Computed values

We ran r2SCAN on near-interfacial V_O in an amorphous ZrO2/Al2O3 bilayer, both layers amorphous (0.6 Å into the amorphous ZrO2 from interface 1, total charge 0, reaction: the O vacancy + H2 → 2 H on its cations) (remark: one path at one site in one model; the H2 is bound to the site; an end point may not be fully relaxed; not checked against measurements) and found that its ΔE_FS vs. neutral site + H2(g) is -0.63 eV.
When the reaction GeH3SiH3(g) + H* → GeH3* + SiH4(g) (exchange with a surface group; the molecule's Ge atom gives one of its own H atoms to the leaving group, and takes the surface's) at a surface Si atom on H-covered Si(110) (1.25 nm² cell) is calculated with r2SCAN+rVV10, the outward dipole of the supercell after the reaction and removal of any gaseous by-product, minus that of the pre-reaction surface is -0.02 e Å.
When the recoil ejection of HfF from the surface of a-HfO2 with 6.7 OH per nm², modified by swapping OH for F at 1.7 per nm² (kick along the outward normal to the group HfF as a whole, which has 5 Hf-O bonds to the surface and whose Hf lies 3.22 Å below the highest atom, 1.19 nm² cell at 0 K) is calculated with r2SCAN molecular dynamics (remark: not checked against measurements; a learned potential made the glass), the outward translational energy of desorbed HfFO(OH) (estimated, 27.98 eV recoil) is 10.73 eV.
When the complex formed by a Ta-on-W substitution and an O-on-Se substitution (TaW–OSe) in 2H-WSe2 (2H polytype, at the measured lattice, charge -1, atom: W with 1 O at 2.07 Å and 5 Se at 2.52 to 2.54 Å, 2.1 Å from the defect) is calculated with r2SCAN, the net Bader charge on W in the ground state is 1.25 e and the shift in the QTAIM atomic charge of W from its value in the defect-free crystal is 0.15 e.